Simulation summary

[DFT-PBEsol] BaSrNb₂O₆ in No. 225: energy of formation = -2.94 eV per atom
[r²SCAN+D4] Sc₃AsO₆ in No. 147: calculated least direct gap = 4.09 eV
[DFT (r2SCAN)] CdReCO₆ in No. 2: volume = 16.1 Å³ per atom
[DFT (r2SCAN)] NH₄Cl₃ in No. 160: volume = 14.0 Å³ per atom
[r²SCAN+rVV10 with independent particles and HSE06's gap, at long wavelengths] KBO₂ in No. 167, gap: HSE06, wavelength: 589, thickness: 500: long-wave refractive index by independent particles = 1.54, long-wave birefringence by independent particles = 0.076 [observed: refractive index 1.526 (at 589 nm, middle principal value)]
[hybrid DFT (HSE06)] NaI in P63/mmc: calculated least direct gap = 4.73 eV [observed: NaI (Fm-3m): band gap 5.8 eV]
[r²SCAN+rVV10] TlReO₄ in No. 62: density = 7.43 g/cm³, energy above competing phases = 6 meV/atom, cohesive energy = 5.28 eV/atom [observed: TlReO4 (phase not stated): density 6.89 g/cm³]
[hybrid DFT (HSE06)] BaB₂O₂(OH)₂ in No. 12: calculated band gap = 3.95 eV
[r²SCAN+rVV10] SrPtZn in Pnma: volume = 21.4 Å³ per atom
[DFT (r2SCAN)] Ni4Sn3P9 in R3: calculated band gap = 0.00 eV
[r²SCAN+rVV10] InPo in No. 221: energy of formation = -0.03 eV per atom
[hybrid DFT (HSE06)] wurtzite CuI: calculated least direct gap = 2.64 eV, density = 5.59 g/cm³ [observed: CuI (F-43m): band gap 3.0 eV (approximate); CuI (phase not stated): density 5.67 g/cm³ (cubic crystals)]
[DFT (r2SCAN)] LiCuTi₂O₃ in No. 123: spin polarisation of the current, negative for the minority spin = 0.0 %, lowest plasma frequency of any direction = 3.30 eV, highest plasma frequency of any direction = 4.73 eV, resistivity times mean free path = 13.1 10⁻¹⁶ Ω m², resistivity times mean free path, along the best axis = 11.6 10⁻¹⁶ Ω m², resistivity times mean free path, along the worst axis = 17.5 10⁻¹⁶ Ω m²
[DFT-PBEsol] Mo₂N in No. 58: energy of formation = -0.41 eV per atom [observed: Mo2N (phase not stated): formation enthalpy -19.5 kcal/mol (298.15 K, combustion calorimetry)]
[r²SCAN+rVV10] BiSbSe₂I₂ in No. 11: energy of formation = -0.43 eV per atom
[r²SCAN with the coupling to phonons] Zr₆RuPb₂ in No. 189: Sommerfeld coefficient γ in r2SCAN = 49.04 mJ/(mol K²)